Simulation summary

r2SCAN+rVV10 predicts that the reaction [C4H9S]* + SiH2(NEt2)2 → NEt2* + [C4H9S]SiH2(NEt2) (SiH2(NEt2)2 = bis(diethylamino)silane) at a full inhibitor layer of butanethiol (bound by BuSH → C4H9S* + ½ H2; 5.9 per nm²) on bare Mo(110) (1.54 nm² cell) (remark: not checked against measurements; a structure isn't fully relaxed; from a constrained structure, not a true saddle) has a transition-state energy (relative to the separated reactants) of 6.87 eV and an activation barrier (from the adsorbed state) of 7.39 eV.

r²SCAN predicts that an N vacancy near the interface of pseudomorphic Al0.25Ga0.75N on GaN(0001) (0.9 Å deep in GaN from interface 2, the N-polar (000-1) face of GaN in contact with Al0.25Ga0.75N, coordinated by 1 Al and 3 Ga) (remark: one site in one model; one charge is only metastable; the same calculation in HSE06 missed its lab check) has a transition level above valence band of GaN (+3/+1) of -0.02 eV, a transition level above valence band of GaN (+2/+1) of -0.09 eV, a transition level above valence band of GaN (+1/0) of 2.52 eV and a transition level above valence band of GaN (0/-1) of 2.78 eV.

HSE06 on r2SCAN geometries gives a Zn atom (bonded to 4 O; 3.90 Å from the defect) at an O vacancy (charge 0; the missing O was bonded to 1 In, 1 Ga and 2 Zn; nearest metals Ga at 1.5 Å, In at 1.9 Å, Zn at 2.2 Å, Zn at 2.5 Å and In at 3.5 Å) in amorphous InGaZnO4 quenched at 270 K/ps (remark: such values missed their lab check; a learned potential made the glass) a quadrupole coupling C_Q of ⁶⁷Zn of 22.6 MHz.

r2SCAN+rVV10 gives a free-standing (110) film of 7 cation layers cut from polar orthorhombic (Pca21) ZrO2 (polar axis c, bare) (remark: not checked against measurements; the k-mesh can miss a band edge) an electron affinity (from the bulk band edge, face with the higher vacuum level) of 1.87 eV and an electron affinity (from the bulk band edge, face with the lower vacuum level) of 1.72 eV.

ωB97M-V//ωB97X-D3(BJ) predicts that gaseous ScH(vinyl)2 (name: hydridodivinylscandium) has a change in the cation's energy on relaxing from the neutral's geometry (the cation is rearranged) of -3.59 eV and a change in the anion's energy on relaxing from the neutral's geometry (the anion is rearranged) of -0.24 eV.

r2SCAN + T-matrix and Boltzmann transport predicts that La_In in c-indium oxide (C2 site of the In sublattice, no net charge, 1x10^20 defects per cm^3) (remark: this method missed its lab check) has a mean phonon-defect scattering rate from the force-constant change alone (0.5 THz) of 0.021 ns⁻¹, a mean phonon-defect scattering rate from the force-constant change alone (1 THz) of 0.36 ns⁻¹, a mean phonon-defect scattering rate from the force-constant change alone (1.5 THz) of 2.6 ns⁻¹, a mean phonon-defect scattering rate from the force-constant change alone (2 THz) of 20 ns⁻¹, a mean phonon-defect scattering rate from the force-constant change alone (3 THz) of 40 ns⁻¹ and a mean phonon-defect scattering rate from the force-constant change alone (4 THz) of 26 ns⁻¹.

PBE0-D3(BJ)//ωB97X-D3(BJ) gives the splitting of a free CHCl2I molecule into neutral CHCl2 and I fragments (remark: not checked against measurements) a bond dissociation energy at 0 K of 1.80 eV.

r2SCAN+rVV10 predicts that 3-atom Mo nucleus on a Cu(111) substrate (lowest-energy isomer identified, without surface reaction) (remark: this method missed its lab check) has a binding energy per atom against isolated adatoms (positive if bound) of 1.28 eV, an energy to detach one atom as an isolated adatom of 1.80 eV, an energy per atom relative to the bulk metal of 2.17 eV and a binding energy per atom against free atoms (positive if bound) of 3.81 eV.

RPBE//rev-vdW-DF2 gives the reaction cyclo[CH2CH2CH2CH2CH2CH2CH2CH2]* → cyclo[CH2CH2CH2CH2CH2CH2CH2CH]* + H* on Rh(211) (remark: the reactant is unbound in this method, so this means little) an activation barrier from the adsorbed reactant of 0.55 eV.

RPBE ΔSCF on r2SCAN+rVV10 geometries gives an O atom (bonded to H and Si, and to Ru of the surface) of intact adsorbed SiMe3(OH) on pristine ruthenium (0001) substrate (adsorption density 0.99 nm⁻²) (remark: not checked against measurements) a core-level O 1s binding-energy shift (relative to O bonded to H and Si in gaseous SiMe3(OH), after adding the adsorbate-free surface's work function) of -0.83 eV.

PBE0-D3(BJ)//ωB97X-D3(BJ) gives the process SbOCl3(g) + e⁻ → SbCl3(g) + O⁺(g) + 2e⁻ (remark: not checked against measurements) a thermochemical threshold energy at 0 K of 15.99 eV.

transition-state theory on ωB97M-V//PBE0-D3(BJ) predicts that the gas-phase reaction Al(NiPr2)3 → AlH(NiPr2)2 + iPrN=CMe2 (remark: not checked against measurements) has a log10 of the high-pressure rate constant in s⁻¹ (200 °C) of -2.9, a log10 of the high-pressure rate constant in s⁻¹ (300 °C) of -0.2 and a log10 of the high-pressure rate constant in s⁻¹ (400 °C) of 1.7.

r²SCAN predicts that an O atom (bonded to 4 Zn; 2.85 Å from the defect) at an O vacancy holding two H (charge 0; as two H on metals; the missing O was bonded to 1 In and 3 Zn; nearest metals Zn at 2.0 Å, Zn at 2.1 Å, In at 2.4 Å, Zn at 2.6 Å and Zn at 2.6 Å) in a-InZnO (In:Zn = 1:5) (remark: not checked against measurements; a learned potential made the glass; with the core hole its sign may differ) has an initial-state O 1s binding-energy shift (relative to its element's mean in the defect-free film) of 0.29 eV and an initial-state O 1s binding-energy shift (relative to the same atom without the defect) of -0.09 eV.

DD-PBE0 on r2SCAN geometries gives one excess Na atom in amorphous carbon hydrogenated to 36 at.% H (q = 0, mean over supercells) (remark: not checked against measurements; the glass is a bond-switching model; charge or spin leaves the guest in some cells) a barrier to migrate 10 Å from its lowest site of 1.18 eV.

RPBE//rev-vdW-DF2 predicts that Al(C2H5)2* + IrCl(CO)3* -> Al(C2H5)2Cl* + Ir(CO)3* on Al/Ir-terminated IrAl (110) (remark: this method puts whole depositions too far uphill) has a reaction energy (each species adsorbed separately) of -1.00 eV.

a collision-limit estimate on PBE0-D3(BJ) predicts that the gas-phase reaction RuCpMe(CO)2 → RuCpMe(CO) + CO (remark: not checked against measurements) has a log10 of an upper bound on the high-pressure rate constant in s⁻¹ (200 °C) of -5.9, a log10 of an upper bound on the high-pressure rate constant in s⁻¹ (300 °C) of -1.6 and a log10 of an upper bound on the high-pressure rate constant in s⁻¹ (400 °C) of 1.4.

r2SCAN+rVV10 gives free-standing TiO2 in the rutile structure (P42/mnm, (100) slab, thickness = 5 cation layers) (adsorbate-free) (remark: not checked against measurements) an effective coordination number in cation layer 1 (counted from the surface, mean of both faces) of 4.5, an effective coordination number in cation layer 2 (counted from the surface, mean of both faces) of 5.8 and an effective coordination number in cation layer 3 (counted from the surface, mean of both faces) of 5.9.

r2SCAN+rVV10 predicts that the reaction SiCl4(g) + H* → SiCl3* + HCl(g) (exchange with a surface group; the two bonds swap partners) at a surface Si atom on H:Si(111) surface (cell area 1.15 nm²) has a Si-Si distance at the transition state (a bond that the reaction forms) of 2.89 Å, a Cl-H distance at the transition state (a bond that the reaction forms) of 1.78 Å, a Si-Cl distance at the transition state (a bond that the reaction breaks) of 2.79 Å, a Si-H distance at the transition state (a bond that the reaction breaks) of 1.82 Å and a lower bound on the transition state's imaginary frequency of 751 cm-1.

PBEsol + defect scattering theory predicts that vanadium at a substitutional site in silver (Fm-3m) has a residual resistivity in the dilute limit of 8.41 μΩ cm per at.%.

rev-vdW-DF2 gives Mo(HI)NI2 adsorbed on Mo/N-terminated β-Mo2N(001) (remark: some starts fell apart, so it may be short-lived) a shortest bond from adsorbate Mo to surface Mo of 2.37 Å, a shortest bond from adsorbate I to surface Mo of 2.87 Å, a shortest bond from adsorbate N to surface Mo of 1.93 Å, a longest Mo-I bond length within the adsorbate of 3.16 Å, a I-H bond length within the adsorbate of 1.75 Å and a Mo-N bond length within the adsorbate of 1.85 Å.

transition-state theory on rev-vdW-DF2//r2SCAN+rVV10 gives the reaction O-H* + O-HfI3* → (O)2HfI2* + HI (later ligand exchange; following O-H* + HfI4 → O-HfI3* + HI; the grafted Hf is bonded to two O and one OH of the surface) on hydroxylated monoclinic HfO2(-111), with 2.3 terminal OH and 2.3 bridging OH per nm² (1.31 nm² cell) (remark: r2SCAN+rVV10 missed its lab check on barriers; the products lie above the transition state) a log10 of the rate constant of crossing the barrier in s⁻¹ (100 °C) of 0.0, a log10 of the rate constant of crossing the barrier in s⁻¹ (200 °C) of 2.8, a log10 of the rate constant of crossing the barrier in s⁻¹ (300 °C) of 4.7 and a log10 of the rate constant of crossing the barrier in s⁻¹ (400 °C) of 5.9.

GGA-PBEsol gives substitutional Ru on the Al sublattice at the Σ9 (221)/[1-10] STGB in CsCl-type RuAl (Γ = 1/0.80 nm⁻² (antisite atoms)) (remark: not checked against measurements) a Rice-Wang change in the work of separation per antisite atom (negative if embrittling) (antisite atom at its most stable site on either fracture surface) of 0.36 eV.

ωB97M-V//ωB97X-D3(BJ) predicts that the gas-phase dissociative ionization e⁻ + HfMe(NMe2) → Hf(NMe2)⁺ + CH3 + 2 e⁻ (remark: not checked against measurements; the spin-orbit correction may lower a closed shell slightly too much) has a thermochemical threshold energy at 0 K of 8.92 eV.

GGA-PBEsol gives t-ZrO2 (space group P42/nmc) co-doped with 3.12% Gd and 3.12% Ga on cation sites plus 1.56% compensating V_O per O site (σ = 0, single SQS configuration, Zr30GdGaO63) (remark: not checked against measurements) a mean optical permittivity of 5.50.